Simulation summary

Compound	Space group	System	Functional	Largest atomic shift in the host crystal [Å]
ZrHfSe2Te2	P3m1	neutral Li interstitial, 24-atom cell	PBE+D3(BJ)	0.141
Cs2PtI6	Fm-3m	neutral Pt interstitial, 36-atom cell	PBEsol	0.242
Sn2NiPtZr2	R3m	neutral Ni self-interstitial, 24-atom cell	PBEsol	0.083
rock-salt TaC	Fm-3m	neutral C interstitial, 32-atom cell	r²SCAN	0.347